First-principles data

optB88-vdW//rev-vdW-DF2 predicts that the reaction SiFI* → SiI* + F* on Mo/Si-terminated tetragonal MoSi2(110) (remark: the same calculation in rev-vdW-DF2 missed its lab check; only an estimate, as no saddle converged) has an E_a from the adsorbed reactant of 0.98 eV. r2SCAN predicts that an O atom (bonded to 2 In and 1 Ga; to 2 In and 2 Ga without the defect; 1.83 Å from the defect) at an O vacancy (charge +2; the missing O was bonded to 1 In and 2 Ga; nearest metals Ga at 1.9 Å, In at 2.2 Å, Ga at 2.3 Å, Ga at 3.2 Å and Ga at 3.3 Å) in amorphous oxide of In and Ga in the atomic ratio 1:5 (remark: not checked against measurements; a learned potential made the glass; without the cell's charged background, about 0.2 eV higher per unit of positive charge; with the core hole its sign may differ) has an O 1s binding energy shift without final-state effects, relative to the O average in the defect-free film of -0.19 eV and a change in the atom's initial-state O 1s binding energy on introducing the defect of 0.10 eV.